With r²SCAN, we obtain for orthorhombic CoPd17Ge3Si6 (space group Amm2) a maximum atomic magnetic moment μ_max of 1.96 Bohr magnetons and an absolute value of the spin polarization at EF of 0.00 %.
With r²SCAN+U, we obtain for Re2TcO6 (space group P-31m) a maximum atomic magnetic moment μ_max of 1.61 Bohr magnetons, a μ_0M_s of 0.00 T and an energy of the lowest non-ferromagnetic order relative to the ferromagnetic state of -45 meV per magnetic atom.
With r²SCAN, we obtain for tetragonal NbTcO4 (space group I4_1md) a maximum atomic magnetic moment μ_max of 1.03 Bohr magnetons, a μ_0M_s of 0.00 T and an energy of the lowest non-ferromagnetic order relative to the ferromagnetic state of -205 meV per magnetic atom.
Calculations on triclinic TiMn3RuP4 (space group P-1) with r²SCAN+rVV10 yield a maximum atomic magnetic moment μ_max of 2.56 Bohr magnetons, a μ_0M_s of 0.00 T, an absolute value of the spin polarization at EF of 0.00 % and an energy of the lowest non-ferromagnetic order relative to the ferromagnetic state of -41 meV per magnetic atom.
With r²SCAN+U+rVV10, we obtain for monoclinic TiW2O7 (space group P2_1/c) (remark: the magnetic order is undecided) a maximum atomic magnetic moment μ_max of 0.93 Bohr magnetons, a μ_0M_s of 0.21 T and an energy of the lowest non-ferromagnetic order relative to the ferromagnetic state of 0.0 meV per magnetic atom.
Calculations on monoclinic LuTi3Nb2Mn12 (space group Cm) with r²SCAN (remark: the magnetic order is undecided) yield a maximum atomic magnetic moment μ_max of 3.16 Bohr magnetons, a μ_0M_s of 0.05 T and an absolute value of the spin polarization at EF of 0.00 %.
Calculations on tetragonal NaMn2Ge2 (space group I4/mmm) with r²SCAN yield a maximum atomic magnetic moment μ_max of 3.75 Bohr magnetons, a μ_0M_s of 0.00 T, an absolute value of the spin polarization at EF of 0.00 % and an energy of the lowest non-ferromagnetic order relative to the ferromagnetic state of -165.3 meV per magnetic atom.
With r²SCAN, we obtain for monoclinic Ni7Fe10O24 (space group C2/m) a maximum atomic magnetic moment μ_max of 3.60 Bohr magnetons, a μ_0M_s of 0.00 T, an absolute value of the spin polarization at EF of 100 % and an energy of the lowest non-ferromagnetic order relative to the ferromagnetic state of -260 meV per magnetic atom.